HSE06 hybrid DFT run on TlSe [No. 140], (1 0 1) face, 10.3 Å film finished: electron affinity = 4.19 eV
HSE06@PBE run on Ge3Si [No. 186], (10-10) face, 13.9 Å film, hydrogen-capped finished: electron affinity = 3.47 eV
r2SCAN meta-GGA run on InScN2 [No. 123], (1 1 0) face, 11.4 Å film finished: electron affinity = 3.49 eV
LAK run on LaYO3 [P-3m1], (11-20) surface, 7.5 Å film finished: electron affinity = 1.24 eV
r2SCAN meta-GGA run on SnAlSrH [No. 156], (11-20) face, 8.9 Å film finished: electron affinity = 3.45 eV
DFT (PBEsol) run on NbLuO4 [No. 141], (1 1 0) face, 7.6 Å film finished: electron affinity = 3.83 eV
PBEsol+D3 run on Mg2HgSeTe2 [No. 44], (1 0 0) face, 9.0 Å film finished: electron affinity = 3.77 eV
PBE0@PBE run on Cs2GeF6 [No. 225], (1 1 0) face, 6.5 Å film finished: electron affinity = 1.23 eV